DFT results

Calculations on Na on Sr's site in Li4SrP2 (R-3m) with HSE yield a transition level above valence band (0/-1) of 0.04 eV and a transition level below conduction band (0/-1) of 1.61 eV.

With HSE, we obtain for an O self-interstitial in ordered Hf0.875Zr0.125O2 (P1, no. 1) (remark: further charges may be stable) a transition level above valence band (+1/0) of 0.65 eV, a transition level below conduction band (+1/0) of 5.26 eV, a transition level above valence band (0/-2) of 2.30 eV and a transition level below conduction band (0/-2) of 3.61 eV.

With PBE0, we obtain for a pair made of a C dopant on an O site and Cu in an interstitial position in monoclinic hafnium oxide (P2_1/c, no. 14) (remark: a level of C_O–Cu_i may be missing) a transition level above valence band (0/-1) of 3.27 eV.

With r2SCAN with HSE06 band edges, we obtain for a Fe dopant on a Hf site in ordered Hf0.75Zr0.25O2 (P1, no. 1) (1a site at (0.53, 0.5, 0.94)) a transition level above valence band (-2/-3) of 5.30 eV, a transition level below conduction band (-2/-3) of 0.48 eV, a transition level above valence band (-3/-4) of 5.48 eV and a transition level below conduction band (-3/-4) of 0.30 eV.

With DD-RSH-CAM, we obtain for Ti on Nb's site in baddeleyite-type NbON (P21/c) a transition level above valence band (0/-1) of 0.56 eV and a transition level below conduction band (0/-1) of 2.26 eV.

Calculations on a pair made of a Nb dopant on a Zr site and a Si dopant on a Zr site in baddeleyite (zirconia) with r²SCAN (remark: some electrons of Nb_Zr–Si_Zr(-2) may be the host's own) yield a transition level above valence band (-1/-2) of 4.03 eV and a transition level above valence band (-2/-3) of 4.35 eV.

With r2SCAN+rVV10 with HSE06 band edges, we obtain for a F dopant on a Te site in AgCuAl2Te4 (I-4, no. 82) a transition level above valence band (+1/-1) of 1.10 eV, a transition level below conduction band (+1/-1) of 1.02 eV, a transition level above valence band (-1/-2) of 1.97 eV and a transition level below conduction band (-1/-2) of 0.15 eV.

With HSE, we obtain for H in an interstitial position in In2AlN3 (Cmc2_1, no. 36) a transition level above valence band (+1/0) of 2.04 eV and a transition level below conduction band (+1/0) of 0.02 eV.

With HSE, we obtain for a Li dopant on a Hg site in ordered Mg0.5Hg0.5Se (P3m1, no. 156) a transition level above valence band (+1/-1) of 0.25 eV and a transition level below conduction band (+1/-1) of 0.90 eV.

Calculations on a pair made of a Ga dopant on an In site and an In-site vacancy in bixbyite indium oxide (Ia-3, no. 206) with PBE0 (remark: Ga_In–v_In(+2) can rearrange into a lower defect; the host may rearrange around Ga_In–v_In(+2); the host may rearrange around Ga_In–v_In(+1)) yield a transition level above valence band (+2/+1) of 0.93 eV.

With r2SCAN with HSE06 band edges, we obtain for Cd vacancy in CuCdGaS3 (Cm) (remark: further charges may be stable) a transition level above valence band (0/-1) of 0.33 eV, a transition level below conduction band (0/-1) of 1.08 eV, a transition level above valence band (-1/-2) of 0.85 eV and a transition level below conduction band (-1/-2) of 0.57 eV.

With r2SCAN with HSE06 band edges, we obtain for a N dopant on an O site in Sr4O(SeO3)Se2 (Pm, no. 6) (2c site (0.18, 0.14, 0.36)) (remark: further charges may be stable) a transition level above valence band (0/-1) of 0.80 eV and a transition level below conduction band (0/-1) of 2.55 eV.